Simulation summary

Q: What does RPBE give for Si_P (site 2 of 4) in monoclinic ordered In0.6Ga0.4P0.8As0.2 (#8) (1/12 substitution) (remark: doubtful)?
A: The total magnetic moment per cell is 0.003 μB and the highest spin moment of any atom is 0.000 μB.

Q: What does DFT-PBEsol give for Pb substituting for Na in rock-salt NaBr (Fm-3m) (1 in 16)?
A: The total magnetic moment per cell is 0.921 μB and the highest spin moment of any atom is 0.241 μB.

Task: estimate the vdW-DF-C09 result for a neutral Al vacancy in zinc-blende AlP (F-43m) (54-atom cell) (remark: doubtful: the moment doesn't fit the electron count, so bands are partly filled on this k-mesh).
Answer: total magnetic moment per cell 1.25 μB and highest spin moment of any atom 0.214 μB

Q: What does DFT-PBE give for C substituting for P in B6P (R-3m) (1 in 4) (remark: doubtful: the moment doesn't fit the electron count, so bands are partly filled on this k-mesh)?
A: The total magnetic moment per cell is 0.621 μB and the highest spin moment of any atom is 0.031 μB.

Task: estimate the DFT-PBEsol result for N_O (next to 1 Si and 2 Ti) in orthorhombic titanium orthosilicate (TiSiO4) (#65) (1/16 substitution).
Answer: total magnetic moment per cell 0.995 μB and highest spin moment of any atom 0.387 μB

Task: estimate the PBE+D3(BJ) result for a neutral Rb vacancy in rock-salt RbI (Fm-3m) (32-atom cell).
Answer: total magnetic moment per cell 0.966 μB and highest spin moment of any atom 0.122 μB

Q: What does DFT-PBEsol give for Sn_Bi in a sheet of BiSbTe3 (1/4 substitution) (remark: doubtful: the moment doesn't fit the electron count, so bands are partly filled on this k-mesh)?
A: The total magnetic moment per cell is 0.764 μB and the highest spin moment of any atom is 0.099 μB.

Task: estimate the DFT-PBE result for Pb_Ga in rhombohedral ordered InGa0.5Al0.5O3 (#146) (1/4 substitution) (remark: doubtful).
Answer: total magnetic moment per cell 0.481 μB and highest spin moment of any atom 0.118 μB

Task: estimate the DFT-r2SCAN result for a neutral O vacancy in NaNO2 (Imm2) (32-atom cell).
Answer: total magnetic moment per cell 2 μB

Task: estimate the DFT-PBE result for v_P^{0} in hexagonal CaGa2P2 (#194) (cell size N_atoms = 30) (remark: doubtful: the moment doesn't fit the electron count, so bands are partly filled on this k-mesh).
Answer: total magnetic moment per cell 0.623 μB and highest spin moment of any atom 0.048 μB

Q: What does DFT-PBE give for a neutral Ge vacancy in GeSiO4 (Cmmm) (under +2% of biaxial strain in the (001) plane ({001} on the underlying tetragonal axes), 24-atom cell) (remark: doubtful: the moment doesn't fit the electron count, so bands are partly filled on this k-mesh)?
A: The total magnetic moment per cell is 3.24 μB and the highest spin moment of any atom is 0.483 μB.

Task: estimate the DFT-PBEsol result for Mo substituting for Ta in C15 TaCo2 (Fd-3m) (25% Mo) (remark: doubtful).
Answer: total magnetic moment per cell 2.56 μB

Task: estimate the PBE+D3(BJ) result for a neutral Ga-on-Se antisite in β-GaSe (P63/mmc) (32-atom cell) (remark: doubtful: the moment doesn't fit the electron count, so bands are partly filled on this k-mesh).
Answer: total magnetic moment per cell 0.778 μB and highest spin moment of any atom 0.111 μB

Q: What does DFT-PBE give for F_O in monoclinic caustic soda (#11) (+0.75% equibiaxial strain parallel to (010), F doping level 25%)?
A: The total magnetic moment per cell is 1 μB and the highest spin moment of any atom is 0.337 μB.

Task: estimate the DFT-PBEsol result for v_Ca^{0} in rhombohedral calcium metastannate (CaSnO3) (#148) (cell size N_atoms = 30) (remark: doubtful).
Answer: total magnetic moment per cell 2 μB

Q: What does DFT-r2SCAN give for B_Si in α-quartz silicon(IV) oxide (#154) (1/9 substitution)?
A: The total magnetic moment per cell is 1 μB and the highest spin moment of any atom is 0.230 μB.

Q: What does DFT-PBE give for a neutral Bi vacancy in a sheet of Bi2Te3 (35-atom cell)?
A: The total magnetic moment per cell is 1 μB and the highest spin moment of any atom is 0.266 μB.

Q: What does DFT-PBE give for N substituting for O in rutile HfO2 (P42/mnm) (1 in 16)?
A: The total magnetic moment per cell is 1 μB and the highest spin moment of any atom is 0.601 μB.

Task: estimate the DFT-PBEsol result for a neutral boron antisite on the copper site in chalcopyrite CuBS2 (32 atoms per supercell) (remark: doubtful).
Answer: total magnetic moment per cell 0.370 μB and highest spin moment of any atom 0.058 μB

Task: estimate the DFT (LDA) result for N_O in zinc monoxide (ZnO) (12.5% N substitution) (remark: doubtful: the moment doesn't fit the electron count, so bands are partly filled on this k-mesh).
Answer: total magnetic moment per cell 0.589 μB and highest spin moment of any atom 0.269 μB

Q: What does DFT-r2SCAN give for C substituting for N in wurtzite InN (P63mc) (12.5% C)?
A: The total magnetic moment per cell is 0.907 μB and the highest spin moment of any atom is 0.246 μB.

Task: estimate the DFT-PBEsol result for N_i^{0} in rhombohedral manganous sulfide (MnS) (#166) (cell size N_atoms = 28).
Answer: total magnetic moment per cell 1 μB

Task: estimate the DFT-PBE result for a neutral As interstitial in Ga2PAs (P3m1) (36-atom cell) (remark: doubtful: the moment doesn't fit the electron count, so bands are partly filled on this k-mesh).
Answer: total magnetic moment per cell 0.750 μB and highest spin moment of any atom 0.320 μB

Task: estimate the r²SCAN+D3(BJ)-ATM result for Cd_Sc (6-fold site) in monoclinic GaO3Sc (#8) (1/6 substitution).
Answer: total magnetic moment per cell 1 μB and highest spin moment of any atom 0.226 μB